Simulation summary

fluorinated monoclinic HfO2(-111) surface (18.3 F/nm²), surface Hf atom (bonded to 4 F and 4 O; 2.2 Å below the adsorbate-free surface's top heavy atom) beside intact adsorbed BuSH, coverage 0.76 per nm²
functional: HSE06 ΔSCF on r2SCAN+rVV10 geometries
remark: its lab check passed, but had no case like this; the surface is metastable, as it has a lower form; its calibration, in a metal, may not carry over; a bond of the surface opens; less sure for a transition metal in a compound
Hf 4f7/2 BE (vs. E_vac of the adsorbate-free surface, one-point calibration to experiment): 24.88 eV